DFT results

(100)-oriented silicon with 8.5 × 10¹⁴ fluorine atoms/cm² added to its bare p(2×2) asymmetric-dimer surface, one impact of a neutral 25 eV Ar atom, θ_i = 0°, b = 0.78 Å from F at +1.4 Å and 0.24 Å from Si at −0.1 Å relative to the top, T_slab = 0 K by r²SCAN molecular dynamics (remark: not checked against measurements; one trajectory, not a mean) -> E_kin(reflected Ar) 0.24 eV, ratio of outgoing to incoming kinetic energy for scattered argon 0.9 %, outgoing angle of the reflected argon atom with respect to the surface normal 3 deg, scattering angle of reflected Ar relative to the incident direction 177 deg